Calculated properties

1. Sc3Mn2PdGe3 (Amm2), neutral Sc vacancy (site 1 of 2), 36-atom cell: DFT-PBEsol (remark: not the ground state) DOS near E$_F$ (about ±0.4 eV) 0.756 states/eV per atom, spin polarization near E$_F$ -25.21 %, total spin moment per cell 19.02 Bohr magnetons, max. atomic spin moment m$_s$ 2.525 Bohr magnetons
2. Ti$_2$MoC$_2$Si (P3m1): DFT-HSE06 DOS near E$_F$ (about ±0.4 eV) 0.304 states/eV per atom
3. Au7Zn (Fm-3m), Li substituting for Zn, 1 in 4: DFT-HSE06 DOS near E$_F$ (about ±0.4 eV) 0.256 states/eV per atom
4. Si$_3$CGe$_2$ (P3m1): DFT-PBEsol DOS near E$_F$ (about ±0.4 eV) 0.148 states/eV per atom
5. TaNb$_8$ (I4/mmm), neutral Nb vacancy defect (next to 8 Nb), 27 atoms per supercell: DFT-r2SCAN DOS near E$_F$ (about ±0.4 eV) 1.286 states/eV per atom
6. Y$_2$Ag$_2$MgGa$_2$ (C2/m): DFT-HSE06 DOS near E$_F$ (about ±0.4 eV) 0.453 states/eV per atom, mixing energy relative to Y$_2$Ag$_2$Ga$_3$ and Y$_2$Ag$_2$Mg$_3$ in the C2/m structure -20.97 meV atom⁻¹
7. Mg$_4$Au$_5$Cu (P4/mmm), Mn substitutional on Mg (14-fold site), x_Mn = 25%: SOGGA DOS near E$_F$ (about ±0.4 eV) 0.334 states/eV per atom, spin polarization near E$_F$ -12.23 %, total spin moment per cell 4.162 Bohr magnetons, max. atomic spin moment m$_s$ 3.903 Bohr magnetons
8. Zr$_2$S$_3$ (P$\bar{3}$1c), Ti substitutional on Zr (site 2 of 3), 1 out of 16: r2SCAN+SOC DOS near E$_F$ (about ±0.4 eV) 0.442 states/eV per atom
9. Ni$_6$AuIn$_4$Bi (P$\bar{6}$m2), Sn substitutional on In (site 2 of 3), 1 out of 12: DFT-HSE06 DOS near E$_F$ (about ±0.4 eV) 0.361 states/eV per atom
10. TiRu$_2$Ni (P4/mmm): vdW-DF2 DOS near E$_F$ (about ±0.4 eV) 0.959 states/eV per atom
11. Ru3NiAl4 (Pmmm), Ag substituting for Ni, 1 in 4: DFT-r2SCAN DOS near E$_F$ (about ±0.4 eV) 0.439 states/eV per atom
12. V2MoAl (P42/mmc), Cr substituting for Mo, 1 in 8: DFT-PBEsol DOS near E$_F$ (about ±0.4 eV) 1.211 states/eV per atom
13. Y$_8$PtSe$_3$S$_4$ (R$\bar{3}$m): r2SCAN+SOC DOS near E$_F$ (about ±0.4 eV) 0.441 states/eV per atom
14. TiNb2TaC4 (P4/mmm), Zr substituting for Ta, 1 in 4: DFT-PBEsol DOS near E$_F$ (about ±0.4 eV) 0.336 states/eV per atom
15. CaAl$_2$Si$_2$ (P6$_3$/mmc), neutral interstitial Al, 30 atoms per supercell: DFT-HSE06 DOS near E$_F$ (about ±0.4 eV) 0.165 states/eV per atom
16. ZrNi$_2$Si$_2$ (I4/mmm), Sb substitutional on Si, 1 out of 10: r2SCAN+SOC DOS near E$_F$ (about ±0.4 eV) 0.544 states/eV per atom
17. TaRuCoPt (Pmmm), Ni substitutional on Co, 1 out of 8: DFT-r2SCAN DOS near E$_F$ (about ±0.4 eV) 0.644 states/eV per atom
18. FePt$_3$Ni$_8$ (P2/m): r2SCAN+rVV10 DOS near E$_F$ (about ±0.4 eV) 0.965 states/eV per atom, spin polarization near E$_F$ -66.07 %, max. atomic spin moment m$_s$ 3.291 Bohr magnetons
19. MgRh$_2$Si (P4/mmm): rSCAN DOS near E$_F$ (about ±0.4 eV) 0.337 states/eV per atom
20. ordered In$_{0.75}$Ga$_{0.25}$P$_{0.25}$Sb$_{0.75}$ (R3m): DFT (LDA) DOS near E$_F$ (about ±0.4 eV) 0.073 states/eV per atom
21. Cr$_4$Ga (I4/m): SCAN DOS near E$_F$ (about ±0.4 eV) 0.632 states/eV per atom
22. Ag$_3$Cu$_2$Al$_5$ (Cm): DFT-PBEsol DOS near E$_F$ (about ±0.4 eV) 0.270 states/eV per atom
23. MgAu$_2$Bi (P4/mmm), neutral Mg-on-Au antisite defect, 32 atoms per supercell: DFT-r2SCAN (remark: doubtful) DOS near E$_F$ (about ±0.4 eV) 0.319 states/eV per atom
24. YPtPdIn (P$\bar{3}$m1), neutral Pt vacancy defect, 32 atoms per supercell: DFT-HSE06 DOS near E$_F$ (about ±0.4 eV) 0.462 states/eV per atom